With HSE06 ΔSCF on r2SCAN+rVV10 geometries, we obtain for a surface In atom (bonded to 5 O, and to O of the adsorbate; 1.3 Å below the adsorbate-free surface's top heavy atom; one of 2 alike) beside reacted MoO2Cl2 (split into ClMoO2 (on In and O) and Cl (on In)) on C-type (bixbyite) In2O3(111) without adsorbates (0.56 nm⁻² coverage) (remark: its lab check passed, but had no case like this; its calibration, in a metal, may not carry over; other products may be lower) an In 3d5/2 BE (vs. E_vac of the adsorbate-free surface, one-point calibration to experiment) of 449.49 eV.
Calculations on an In atom (in C2H6In; bonded to 2 C, and to O of the surface) of reacted InMe3 (split into C2H6In (on O) and CH3 (on Si)) on dehydrated amorphous SiO2 surface exposing strained silicon atoms and bearing 1.4 free OH groups per square nanometer (0.69 nm⁻² coverage) with PBEsol ΔSCF on r2SCAN+rVV10 geometries (remark: its lab check passed, but had no case like this; one small patch, and a learned potential made the glass; the surface is metastable, as it has a lower form; its calibration, in a metal, may not carry over; other products may be lower) yield an In 3d5/2 BE (vs. E_vac of the adsorbate-free surface, one-point calibration to experiment) of 451.00 eV.
With r2SCAN ΔSCF on r2SCAN+rVV10 geometries, we obtain for an In atom (bonded to 3 N, and to 2 O of the surface) of intact adsorbed In(NMe2)3 on bare a-InGaZnO4 (0.86 nm⁻² coverage) (remark: its lab check passed, but had no case like this; one small patch, and a learned potential made the glass; its calibration, in a metal, may not carry over) an In 3d5/2 BE (vs. E_vac of the adsorbate-free surface, one-point calibration to experiment) of 450.70 eV.